AlPd<sub>8</sub> [I4/mmm, tetragonal]
functional: DFT (PBE)
magnetic moment per atom: 0.0 Bohr magnetons per atom

beryllium fluoride [I-43m, cubic]
functional: DFT (PBE)
magnetic moment per atom: 0.0 Bohr magnetons per atom

HfTlCsF<sub>6</sub> [P3m1, trigonal]
functional: DFT (r2SCAN)
magnetic moment per atom: 0.0 Bohr magnetons per atom

CsTaS3 [P63mc]
functional: DFT (PBE)
magnetic moment per atom: 0.0 Bohr magnetons per atom

Ag4NiPd3F12 [R3]
functional: r2SCAN+U
magnetic moment per atom: 0.0 Bohr magnetons per atom

Sr2Pd8Al9 [R-3m]
functional: DFT (PBE)
magnetic moment per atom: 0.0 Bohr magnetons per atom

TiKSe<sub>2</sub> [R-3m, rhombohedral]
functional: DFT (PBE)
magnetic moment per atom: 0.0 Bohr magnetons per atom

CaZrF6 [R-3]
functional: r2SCAN+rVV10
magnetic moment per atom: 0.0 Bohr magnetons per atom

Mo<sub>5</sub>Cs<sub>3</sub>S<sub>10</sub>Cl<sub>3</sub> [P2<sub>1</sub>, monoclinic]
functional: r2SCAN+rVV10
magnetic moment per atom: 0.0 Bohr magnetons per atom

ThLaI [P6<sub>3</sub>mc, hexagonal]
functional: r2SCAN+rVV10
magnetic moment per atom: 0.0 Bohr magnetons per atom

SnLi<sub>2</sub>Se<sub>3</sub> [P-31m, trigonal]
functional: r2SCAN+rVV10
magnetic moment per atom: 0.0 Bohr magnetons per atom

MnFeO3 [I4/m]
functional: DFT (r2SCAN)
magnetic moment per atom: 0.2 Bohr magnetons per atom